Simulation summary

amorphous form of Ga$_{2}$O$_{3}$, O atom (bonded to 3 Ga; 3.69 Å from the defect) at interstitial H (charge +1; as a hydroxyl; nearest metals Ga at 2.4 Å, Ga at 2.5 Å, Ga at 2.5 Å, Ga at 2.6 Å and Ga at 3.0 Å); LAK on r2SCAN geometries (remark: such values missed their lab check; a learned potential made the glass); ¹⁷O quadrupole coupling C_Q (eQV_zz/h): 5.58 MHz
a-GaZnO (Ga:Zn = 2:1), O atom (bonded to 2 Ga and 1 Zn; 2.98 Å from the defect) at an O vacancy holding one H (charge +1; as H on metal; the missing O was bonded to 3 Ga; nearest metals Ga at 1.6 Å, Ga at 2.7 Å, Ga at 3.2 Å, Ga at 3.4 Å and Zn at 3.4 Å); DFT-r2SCAN (remark: such values missed their lab check; a learned potential made the glass); ¹⁷O quadrupole coupling C_Q (eQV_zz/h): 5.37 MHz; EFG tensor asymmetry: 0.40